Calculated properties

SbTeI (space group Pnma, #62) / r2SCAN+rVV10 / lowest zone-centre optical mode frequency 21 cm⁻¹ / highest Γ-point phonon frequency including LO–TO splitting 177 cm⁻¹ / average polar-mode frequency ⟨ω⟩ 49 cm⁻¹
Rb2CdCr2O8·2H2O (space group P-1, #2) / r2SCAN+rVV10 / magnetic moment 0.00 μB per atom
KBiTi2O6 (space group P1, #1) / r2SCAN (remark: without LO-TO splitting) / highest optical phonon frequency at Γ 854 cm⁻¹
Ti5Al2C3 MAX phase / r2SCAN / ΔH_f -0.85 eV atom⁻¹
KAsS2 (space group Cc, #9) / r2SCAN / cell volume per atom 29.0 Å³ per atom
IrO2 (space group P-3m1), no spin / r2SCAN / density ρ 10.26 g/cm^3 / E_coh per atom 4.91 eV atom⁻¹ / total DOS at the Fermi energy 0.954 per eV per atom; vs measured: IrO2 (P42/mnm): density 11.7 g/cm³; IrO2 (tetragonal, P42/mnm): cohesive energy 4.6736 eV per atom (0 K)
RbNa2H2F (space group I-4m2) / r2SCAN+rVV10 / density ρ 2.41 g/cm^3 / energy above the convex hull of competing phases 53 meV/atom / E_coh per atom 2.58 eV atom⁻¹
ZrNBr (space group R-3m) / r2SCAN+D4, averaged at 300 K / average effective mass of holes 1.15 m₀
Ti2Hg2C (space group P-3m1) / isotropic Eliashberg theory in PBEsol / isotropic Eliashberg T_c 0.0 K
Zr2NBr2 (space group P-3m1, #164) / r2SCAN, for the best-conducting or the mean polarisation / ħω_p of the lowest plasmon (most conductive polarisation or polarisation average) 20.18 eV
Li6NiCo2O6F3 (space group C2/m, #12) / r2SCAN+U / density ρ 4.26 g/cm^3 / energy above the convex hull of competing phases 8 meV/atom
SnTe2 (space group P3m1) / r2SCAN / energy width of the hyperbolic regime 0.00 eV / CIE 1976 a,b chroma 3 / L* 85 / a* (CIE 1976 L*a*b*) -1 / CIELAB b* -3 / solar absorptance α_s (flat surface) 32 %
Li5Pt6P6 (space group Im-3m, #229) / r2SCAN / ΔH_f -0.71 eV atom⁻¹
RaTaN2 (space group P4/nmm, #129) / r2SCAN+rVV10 / energy above the convex hull of competing phases 85 meV/atom / total DOS at the Fermi energy 0.34 per eV per atom
Li2BaSiS4 (space group I-42m, #121) / r2SCAN / ε_∞ 4.27 / lowest zone-centre optical mode frequency 95 cm⁻¹ / highest Γ-point phonon frequency including LO–TO splitting 551 cm⁻¹ / average polar-mode frequency ⟨ω⟩ 162 cm⁻¹
NaLi3S2 (space group P4/nmm) / r2SCAN+rVV10 / density ρ 1.84 g/cm^3 / energy above the convex hull of competing phases 2 meV/atom / E_coh per atom 3.48 eV atom⁻¹